[r2SCAN on HSE06 geometries] zinc-blende SiGe, P_Ge–Sb_Si pair, an ordered alloy, charge +1, spin 1/2, about C3v symmetry, nucleus: Ge with 4 Si at 2.39 to 2.40 Å, 8.19 Å from the atom with the most spin, mean of 3 alike (remark: the isotropic part lacks core polarization): isotropic ⁷³Ge hyperfine constant = -12.2 MHz, anisotropic ⁷³Ge hyperfine coupling constant b (A∥ = a + 2b) = -0.57 MHz
[ωB97M-V/SMD//B3LYP-D4] wet-etch cleavage of the Hf–O bond of Hf(OH)3–OAl(OH)2(H2O) (doped/mixed HfO2 cluster model) by HF(aq) with H3O⁺(aq), 3 additional explicit water molecules, 1 M preassociated etchant, incoming ligand binds to the metal first (remark: this method missed its lab check; the change with temperature is unreliable; the metal has fewer neighbors than in many solids, so may react far more easily than its film; the metal may hold too few waters; ωB97M-V's barriers on metals are below measured ones; forms with a further bridge, which can be much lower, were left out): ΔG‡ at 80 °C (maximum rise in G from the reactants or any prior minimum) = 48.0 kJ mol⁻¹, log10 k (Eyring, per bond, k in s⁻¹, 80 °C, 1 M preassociated etchant) = 5.8
[PW6B95-D3(BJ) on a saddle from the learned potential OrbMol-v2] vapor-phase oxidative addition (OA) step Mo(CO)5 + GeH4 → MoH(GeH3)(CO)5 (remark: not checked against measurements; DFT didn't confirm this saddle): transition-state energy without ZPE or thermal corrections vs. the free reactants (singlet route, step 2 of 2) = 197.8 kJ mol⁻¹
[r2SCAN+rVV10//rev-vdW-DF2] reaction Si2H6* + F* → SiH3SiH2* + HF* on Ru/Si-terminated CsCl-type RuSi(110) precovered with 12.3 F per nm², 0.97 nm² of surface per periodic cell (remark: the same calculation in rev-vdW-DF2 missed its lab check on clean surfaces' barriers; the surface itself rearranges; the layer rearranges into a lower form than its reference; an adsorbed state may be short-lived; it may split as it lands; the layer has a lower arrangement that the search missed; may include a further rebuilding of the surface; only an estimate, as no saddle converged): activation barrier with respect to the separately adsorbed reactants = 1.04 eV